DFT results

## Mn5S6 [C2/m]
DFT-r2SCAN results
magnetic moment: 0.00 μ_B/atom

## Chevrel phase CaMo6S8
DFT-r2SCAN results
magnetic moment: 0.00 μ_B/atom

## NbMnRu2 [Fm-3m]
DFT-r2SCAN results
remark: the magnetic order is undecided
magnetic moment: 0.00 μ_B/atom

## RbFeVO4 [I-4]
DFT-r2SCAN results
magnetic moment: 0.00 μ_B/atom

## LiTlSr2O4 [I4/mmm]
DFT-r2SCAN results
magnetic moment: 0.00 μ_B/atom

## LiAuO [I4/mmm]
DFT-r2SCAN results
magnetic moment: 0.00 μ_B/atom

## CsInBr2 [C2/c]
DFT-r2SCAN results
magnetic moment: 0.00 μ_B/atom

## Hg2AsBr [Pmma]
HSE06+D3 results
magnetic moment: 0.00 μ_B/atom

## YNi4Mn3O12 [Im-3]
DFT-r2SCAN results
remark: the magnetic order is undecided
magnetic moment: 0.40 μ_B/atom

## NaCoF3 [Cc]
DFT-PBE results
magnetic moment: 0.00 μ_B/atom

## CsVCl2F [C2/m]
r2SCAN+rVV10 results
magnetic moment: 0.00 μ_B/atom

## RbTlSn2F6 [P1]
r2SCAN+rVV10 results
magnetic moment: 0.00 μ_B/atom

## AgCuCl2 [P3m1]
r2SCAN+rVV10 results
magnetic moment: 0.00 μ_B/atom

## La2Hf2Ta2N5 [R-3m]
DFT-r2SCAN results
magnetic moment: 0.00 μ_B/atom

## Nb3Mn3Ge2Sb [P-62m]
DFT-PBE results
magnetic moment: 0.22 μ_B/atom

## TlLaS2 [R-3m]
r2SCAN+rVV10 results
magnetic moment: 0.00 μ_B/atom

## NaMnAlAs2 [P-4m2]
DFT-r2SCAN results
magnetic moment: 0.00 μ_B/atom

## lithium thiogallate (LiGaS2) [Pna21]
DFT-HSE06 results
magnetic moment: 0.00 μ_B/atom

## Ni3Mn2O6 [C2]
r2SCAN+U results
magnetic moment: 0.55 μ_B/atom

## chlorine nitrate (NO3Cl) [P212121]
r2SCAN+D4 results
magnetic moment: 0.00 μ_B/atom

## BaPdSi3 [I4mm]
DFT-r2SCAN results
magnetic moment: 0.00 μ_B/atom

## NbBeSi [P4/nmm]
DFT-r2SCAN results
magnetic moment: 0.00 μ_B/atom

## Al2Si2O7 [P-31m]
DFT-r2SCAN results
magnetic moment: 0.00 μ_B/atom

## ScAlN2 [R-3m]
DFT-PBE results
magnetic moment: 0.00 μ_B/atom